First-principles data

a model fitted to full electron-phonon transport (PBEsol, on bands fitted to HSE06's) gives indium gallium nitride (InGa3N4) (Pmn21, no. 31) a best power factor with electrons, as a mean over directions, by a model fitted to full matrix elements of 16 μW/(cm K²).
a model fitted to full electron-phonon transport (PBEsol, on bands fitted to HSE06's, with spin-orbit coupling) predicts that GeSiC2 (P-4m2) (carriers: electrons) has a best power factor with electrons, as a mean over directions, by a model fitted to full matrix elements of 61 μW/(cm K²).
a model fitted to full electron-phonon transport (PBEsol, on bands fitted to HSE06's) gives terbium bismuth oxide (TbBiO3) (R-3, no. 148) (carriers: electrons) a best power factor with electrons, as a mean over directions, by a model fitted to full matrix elements of 2.9 μW/(cm K²).
a model fitted to full electron-phonon transport (PBEsol, on bands fitted to HSE06's) predicts that CsPrMgCd2S5 (P3m1) (carriers: electrons) has a best power factor with electrons, as a mean over directions, by a model fitted to full matrix elements of 2.6 μW/(cm K²).
a model fitted to full electron-phonon transport (PBEsol, on bands fitted to HSE06's) predicts that α-PbO2-type GeO2 (carriers: electrons) has a best power factor with electrons, as a mean over directions, by a model fitted to full matrix elements of 7.2 μW/(cm K²).
a model fitted to full electron-phonon transport (PBEsol, on bands fitted to HSE06's) predicts that thallium indium fluoride (TlInF6) (Pmn21, no. 31) (carriers: electrons) has a best power factor with electrons, as a mean over directions, by a model fitted to full matrix elements of 1.4 μW/(cm K²).
a model fitted to full electron-phonon transport (PBEsol, on bands fitted to HSE06's) gives lithium holmium sulfide (LiHoS2) (Fd-3m, no. 227) a best power factor with electrons, as a mean over directions, by a model fitted to full matrix elements of 4.3 μW/(cm K²).
a model fitted to full electron-phonon transport (PBEsol, on bands fitted to HSE06's, with spin-orbit coupling) predicts that TlAlO2 (R32) (carriers: electrons) has a best power factor with electrons, as a mean over directions, by a model fitted to full matrix elements of 5.9 μW/(cm K²).
a model fitted to full electron-phonon transport (PBEsol, on bands fitted to HSE06's, with spin-orbit coupling) predicts that RbRhTe2 (R-3m) (carriers: electrons) has a best power factor with electrons, as a mean over directions, by a model fitted to full matrix elements of 62 μW/(cm K²).
a model fitted to full electron-phonon transport (PBEsol, on bands fitted to HSE06's) predicts that silver zinc gallium selenide (AgZn2GaSe4) (I-42m, no. 121) (carriers: electrons) has a best power factor with electrons, as a mean over directions, by a model fitted to full matrix elements of 7.1 μW/(cm K²).
a model fitted to full electron-phonon transport (PBEsol, on bands fitted to HSE06's) predicts that silver indium aluminum selenide (Ag2InAlSe4) (I-4, no. 82) (carriers: electrons) has a best power factor with electrons, as a mean over directions, by a model fitted to full matrix elements of 7.5 μW/(cm K²).